Crystal; Symmetry; Case; Theory; Remark; Result
LiCrSSe(11-20); R3m; 5.4 Å film; GGA-PBE; -; surface energy 0.83 J m-2
Ge3SnSi2N8; C2; -; GGA-PBEsol; -; "calculated density 5.308 g/cm³; ⟨d_NN⟩ 1.782 Å; lattice parameter along the a axis 9.557 Å; lattice parameter b 6.879 Å; length of lattice vector c 6.689 Å; interaxial angle β in the conventional cell 134.1 °"
minrecordite CaZnC2O6; -; B at the C position, 1 in 8; r2SCAN meta-GGA; -; "lattice parameter along the a axis 4.813 Å; length of lattice vector c 16.07 Å; average of the 3 shortest interatomic distances from the doping site 1.361 Å; per-atom volume change ΔV/V_0 0.375 %"
Al2PAs; R3m; neutral P antisite on the Al site (next to 3 As and 1 P), 64-atom cell, from the pure elements; PET-OMat-S (machine-learned potential); -; defect formation energy 2.42 eV
InGaAlP3(010); Imm2; 7.9 Å film; HSE06@PBE; -; theoretical band gap 1.92 eV
Fe2PdPt5; Fmmm; -; SevenNet-l3i5 (machine-learned potential); -; average volume per atom 14.8 Å³ per atom
NiZn; -; (110)-oriented slab, about 8 Å thick, with Mn for the outermost Zn; GGA-PBE; -; "⟨d_NN⟩ 2.494 Å; vertical height h between the lowest and highest atoms 5.939 Å; distance from a substituted site to the nearest host atom in the film 2.534 Å"
CuPt-ordered InGaP2; R3m; Ti at the In position, 1 in 7; DFT-LDA; -; "net spin magnetisation per cell 0.926 μB; maximum atom-resolved spin moment 0.814 μB"
HfTaS2Se2; P2/m; -; PBE+D3(BJ); -; average volume per atom 21.1 Å³ per atom
TiWNi2; P4/mmm; (110) surface, 7.5 Å film; r2SCAN+rVV10; -; "density of states within about 0.2 eV of the Fermi energy 0.966 states/eV per atom; spin polarisation near the Fermi level 12.14 %; maximum atom-resolved spin moment 0.791 μB"
Mg3ZnO4; C2/m; -; AM05; -; "theoretical width of the largest electronic gap close to E_F 3.251 eV; theoretical energy gap between occupied and unoccupied states 3.251 eV"
tetragonal tungsten(VI) oxide(100); P4/ncc; 10.7 Å film; PET-OMat-S (machine-learned potential); doubtful; surface energy 0.91 J m-2
aluminum tantalate (AlTaO4); C2/m; (110) surface, 10.9 Å film; PBE0@PBE; -; IP 8.63 eV
manganese selenide (MnSe); C2/m; neutral N in an interstitial position, under +2% of biaxial strain in the (11-20) plane, 36-atom cell, Se-rich; PET-OMat-S (machine-learned potential); -; defect formation energy 1.35 eV
hcp Au; P63/mmc; (10-10) surface, 15.1 Å film; GGA-PBE; -; "⟨d_NN⟩ 2.849 Å; height difference between the highest and lowest nuclei in the film 12.62 Å; shortest interatomic distance 2.849 Å"
CoNi4Al2Si3; Amm2; Ag substituting for Ni (next to 2 Al, 6 Ni and 6 Si), 25% Ag; r2SCAN meta-GGA; -; density of states within about 0.4 eV of the Fermi energy 0.435 states/eV per atom